DFT results

AlNbN2Br2 (Pm), 2D form, N = 2 layers; DFT (LDA); calculated smallest direct gap 1.882 eV